* ordered Hf1.5Ti0.5Zn (P4mm, tetragonal): r2SCAN absorption cross section per particle volume (C_abs/V) for a small sphere immersed in water, 400 to 700 nm 12 μm²/μm³, absorption cross section per particle volume (C_abs/V) for a small sphere immersed in water, 700 to 1350 nm 5.1 μm²/μm³
* Al5 Ni2 V1 (I4/mmm, tetragonal): r2SCAN number of 3d electrons per vanadium atom in filled states 4.2, occupied V 3d band center relative to the Fermi level -1.89 eV, number of 3d electrons per nickel atom in filled states 9.0, occupied Ni 3d band center relative to the Fermi level -2.69 eV, number of 3p electrons per aluminum atom in filled states 2.3, occupied Al 3p band center relative to the Fermi level -4.57 eV
* B4 Fe1 U1 (Pbam, orthorhombic): r2SCAN magnitude of the U spin magnetic moment with spin-orbit coupling 0.97 Bohr magnetons, magnitude of the Fe spin magnetic moment with spin-orbit coupling 1.43 Bohr magnetons, total spin moment (SOC included) 2.52 μB per formula unit
* F4 Ni1 Zn1 (P-1, triclinic): r2SCAN+U formation enthalpy -2.4 eV per atom
* Fe2 Hf1 Sn1 (Fm-3m, cubic): r2SCAN absorptive part of the interband relative permittivity at 0.5 eV 54, absorptive part of the interband relative permittivity at 0.75 eV 35, absorptive part of the interband relative permittivity at 1 eV 36, absorptive part of the interband relative permittivity at 1.25 eV 27, absorptive part of the interband relative permittivity at 1.5 eV 20, absorptive part of the interband relative permittivity at 2 eV 13
* Ba1 Cu1 O8 Se2 (P-1, triclinic): HSE06 calculated energy band gap 4.2 eV
* PaNpO6 (I4/mmm): r2SCAN shifted to the HSE06 gap+SOC refractive index at 589 nm (E ⊥ c) 2.17, refractive index along the c axis at 589 nm 2.11
* Pb1 S8 Ti4 (R-3m, rhombohedral): r2SCAN Fermi-level density of states g(E_F) in the presence of SOC 0.49 per eV per atom